First-principles data

When metallic rhodium (space group R-3m) (external pressure of 6 GPa) is calculated with DFT-PBEsol, the computed band gap is 0.00 eV. Measurements on Rh (phase not stated) at ambient pressure find a band gap of 0 eV (a metal, no gap).
When K2LiScBr6 (space group I4/m) (+1.5% biaxial strain in the (001) plane, other dimensions held) is calculated with hybrid DFT (HSE06), the computed smallest direct gap is 4.550 eV, the energy relative to the unstrained cell is 1.571 meV/atom and the mean in-plane stress, positive in tension is 0.564 GPa.
When Sc4RuCu2Zn (space group R-3m) is calculated with DFT-PBEsol, the elastic constant C33 is 181.4 GPa, the elastic constant C44 is 39.69 GPa, the Poisson's ratio (Hill average) is 0.317, the longitudinal speed of sound in a polycrystal is 5.281 km/s, the transverse speed of sound in a polycrystal is 2.736 km/s and the elastic Debye temperature is 356.5 K.
When Hf2Te3SeCl4 (space group Cm) is calculated with r²SCAN-L, the hole mass (harmonic mean over directions) is 0.875 m_e.